Simulation summary

Formula, Space group, Case, measured, Theory, Remark, Result
ordered CaZnSe0.5S1.5, #5, -, -, DFT (r2SCAN), -, electron band mass 0.28 m_e
Heusler MnCo2Si, -, "+4.5% biaxial strain in (110), no Poisson relaxation", "unstrained MnCo2Si (L2_1 Heusler, Fm-3m): saturation moment per atom 1.25 μB", v2-sregTM, -, net magnetic moment μ 1.25 μ_B/atom
Hf3Si3N8, R-3m, -, -, optB88-vdW, -, computed smallest direct gap 1.954 eV
Li3YAs2, #164, -, -, hybrid DFT (HSE06), -, computed energy band gap 0.69 eV
V3Nb, #123, keeping the V3W lattice, -, DFT-PBEsol, -, ⟨dNN⟩ 2.606 Å; ⟨d⟩ from the Nb site to its 8 NNs 2.606 Å
TaWSe3Te, P3m1, +3% shear strain between [0001] and [1-100], -, HSE06+D3(BJ), -, computed energy band gap 0.00 eV
MgCu2GeTe4, I-42m, at 8 GPa, -, DFT (r2SCAN), -, length of lattice vector a 5.940 Å; lattice parameter c 11.43 Å; crystallographic density Dx 6.045 g/cm3; ⟨dNN⟩ 2.508 Å; shortest Ge–X distance (X in the first shell) 2.547 Å; longest Ge bond length in the first coordination shell 2.547 Å
LiBSe2, I-42d, -, -, SOGGA11, -, second-order elastic constant C13 54.75 GPa; second-order elastic constant C33 64.07 GPa; second-order elastic constant C44 42.92 GPa; νH 0.322; polycrystalline longitudinal sound velocity 4.780 km s⁻¹; transverse sound velocity vt of the polycrystalline aggregate 2.450 km s⁻¹
ordered BaTe0.5SeS0.5, #1, -, -, DFT (r2SCAN), -, crystallographic density Dx 4.731 g/cm3; length of lattice vector a 5.013 Å; b lattice parameter 5.484 Å; lattice parameter c 8.698 Å
ScPtCuZn, #119, keeping the ScPtPdZn lattice, -, WC, -, density of electronic states g(E) within roughly 0.2 eV on either side of the Fermi level 0.610 states/eV per atom; average Fermi velocity 4.426 10⁵ m/s
RaPdO3, #186, -, -, DFT (r2SCAN), -, electron band mass 1.24 m_e
zincblende MgSe, -, "+3% biaxial strain in (001), no Poisson relaxation", -, r²SCAN+D3(BJ), without LO-TO splitting, maximum zone-center phonon frequency (no LO-TO splitting) 256 cm⁻¹
Hf2Rh2AsP, P-4m2, -, -, PBEsol+DMFT, -, largest screened d-shell local moment in the paramagnetic phase 0.032 μB; max. instantaneous d moment 1.186 μB
TiRh2Li, #123, -, -, DFT-PBEsol, -, bulk modulus 155 GPa
TaAlSeCl4, #5, -, -, DFT (LDA), doubtful: the gap is so narrow that the bands may be inverted, electron band mass 1.54 m_e
W2GaP, #99, -, -, hybrid DFT (HSE06), -, density of electronic states g(E) within roughly 0.2 eV on either side of the Fermi level 0.206 states/eV per atom; average Fermi velocity 3.942 10⁵ m/s; Voigt–Reuss–Hill shear modulus 149.5 GPa; Young's modulus E in the Hill approximation 353.7 GPa; second-order elastic constant C11 376.1 GPa; second-order elastic constant C12 129.4 GPa
BaPdCuGa, #160, -, -, PET-MAD-S 1.6 (machine-learned potential), -, bulk modulus 55 GPa
ordered In0.75Al0.25Sb0.75As0.25, #8, under uniaxial strain of -1.5% in the [100] direction, -, hybrid DFT (HSE06), -, computed energy band gap 0.47 eV
MgBe2SeS2, #9, under uniaxial strain of -1.2% in the [001] direction, -, SG4, -, computed energy band gap 2.48 eV
K2Ca2BiAs, P4mm, +1.5% biaxial strain in the (001) plane, -, DFT-PBEsol, -, lowest optical phonon frequency at Γ (imaginary shown as negative) 40.17 cm⁻¹
BaCu2S2, I41/amd, -, "BaCu2S2 (α, Pnma): band gap 2.3 eV", hybrid DFT (HSE06), -, computed smallest direct gap 2.784 eV
BaCoSiO6, #149, keeping the BaIrSiO6 lattice, -, DFT (r2SCAN), -, ⟨dNN⟩ 1.911 Å; ⟨d⟩ from the Co site to its 6 NNs 1.862 Å
RbCsAuBi, #40, -, -, mBEEF, -, computed smallest direct gap 1.017 eV
Sr2ThS4, #65, -, -, SevenNet-l3i5 (machine-learned potential), without LO-TO splitting, maximum zone-center phonon frequency (no LO-TO splitting) 268 cm⁻¹